NbCo (space group P6<sub>3</sub>/mmc, No. 194)
functional: r2SCAN
N(E) within ~0.4 eV of E<sub>F</sub>: 1.133 states/eV per atom

Co<sub>2</sub>Pd<sub>3</sub>Ni<sub>3</sub> (space group Cm, No. 8)
functional: r2SCAN
N(E) within ~0.4 eV of E<sub>F</sub>: 1.000 states/eV per atom
spin polarisation in the vicinity of the Fermi level: -71.95 %
maximum local spin moment: 2.114 μ_B